DFT results

Formula	Space group	Functional	Computed E_gap [eV]
ordered Mg0.5Zn0.5S	No. 92	r2SCANh	4.09
ZnBeO2	P42/mmc	r2SCAN+rVV10	2.00